Zr2Sn2SSe7, sheet, +2.4% uniaxial strain in its plane, at right angles to a shortest lattice vector, other dimensions held / DFT (PBEsol) / work function φ: 5.92 eV
HfNbS4, sheet, -2% biaxial strain in its plane / DFT (PBE) / work function φ: 5.40 eV
Hf1 Sn1 Te4, 2D sheet / HSEsol (remark: doubtful: this k-mesh is coarse for a metal) / work function φ: 5.72 eV
Cr1 S8 Sn2 W1, 2D sheet, in-plane εxx = εyy = +3% / optB86b-vdW (remark: doubtful) / work function φ: 4.03 eV
Te2 Ti1, 2D sheet / DFT (PBEsol) / work function φ: 4.80 eV
Cr1 Te2, 2D sheet / DFT (PBE) / work function φ: 5.04 eV
Re1 S1 Se1, 2D sheet / DFT (PBE) (remark: doubtful) / work function φ: 4.16 eV
Re2 S1 Se3, 2D sheet / HSEsol (remark: doubtful: this k-mesh is coarse for a metal) / work function φ: 4.43 eV